Within PBEsol, half-Heusler HfPtGe (F4̄3m, #216) is found to have a conduction-band effective mass of 1.02 m_0.

a Ga₂AlSb₃(100) slab (Imm2, #44) (6.5 Å film) was studied in rVV10 (remark: doubtful: it includes the strain energy of another functional's geometry), where its surface energy equals 0.6 J m⁻².

ordered Hf₀.₈Ti₀.₂C (C2/m, #12) was studied in PBEsol, where its density of states within about 0.4 eV of the Fermi energy equals 0.154 states/eV per atom.

Within LDA, a neutral Si-on-Co antisite in fluorite-type CoSi2 (Fm-3m) (24-atom cell) is found to have an average outward displacement of the defect's nearest neighbors of 0.144 Å and a max. displacement of host atoms of 0.144 Å.

Within PET-MAD-S 1.6 (machine-learned potential), a neutral Ti vacancy in TiSnS4 (I-4) (30-atom cell, from the pure elements) is found to have a formation enthalpy of 5.1 eV.

Within PBE0, InGa2Al2P2As3 (Pm) is found to have a calculated Eg of 2.4 eV.

The (100) surface of CoNiSi2 (P21) (8.8 Å film) was studied in PBE, where its surface energy equals 2.0 J m⁻².

Within rev-vdW-DF2, GeSb₂STe₃ (R3m, #160) is found to have a mean atomic volume of 29 A^3/atom.

Within PBEsol, ordered SrS₀.₂₅Se₀.₇₅ (R3̄m, #166) is found to have a calculated direct band gap of 2.597 eV.

The (110) surface of Heusler Ni2MnSn (Fm-3m) (8.6 Å film) was studied in LDA, where its work function Φ equals 4.5 eV.

Within PBEsol, the (110) surface of FeCoNi (I4mm) (3.5 Å film) is found to have a density of states within about 0.2 eV of the Fermi energy of 1.283 states/eV per atom, a spin polarization P close to the Fermi level of -68.98 % and a largest single-site spin moment (m_max) of 2.829 Bohr magnetons.

Within PBEsol, a MoSi2-type Zr₂Pd(100) slab (I4/mmm, #139) (8.3 Å film) is found to have a surface energy of 2.1 J m⁻².